Calculated properties

We ran r2SCAN on rhombohedral KO3I [R3m] (remark: doubtful) and found that its unit-cell parameter c is 7.860 angstrom and its mean nearest-neighbor separation is 2.044 angstrom.